Computed values

compound & space group & system & theory & nearest-neighbor distance averaged over all atoms [Å] & film thickness measured between the outermost atomic centers [Å] & smallest interatomic separation [Å] \\
\hline
MgZrRh & Pnma & (010) surface, 9.4 Å film & DFT-r2SCAN & 2.625 & 7.328 & 2.568 \\
Ba3 Ca1 Sr3 & #176 & (0001) facet, 13.7 Å slab & DFT-r2SCAN & 4.192 & 10.75 & 4.091 \\
Au4 La1 Mg2 Zn1 & #166 & (10$\bar{1}$0) facet, 5.2 Å slab & DFT-r2SCAN & 2.706 & 5.501 & 2.509 \\
Au1 Nb4 & #12 & (001) facet, 16.2 Å slab & DFT-r2SCAN & 2.687 & 15.36 & 2.476 \\